{"compound": "quartz (SiO₂)", "space_group": "P3₂21", "system": "defect pair of Ga incorporated on the Si sublattice and S incorporated on the O sublattice, charge +1, C1 symmetry", "method": "HSE06 at r2SCAN's lattice", "bond length S-O (at the defect) [Å]": 1.634}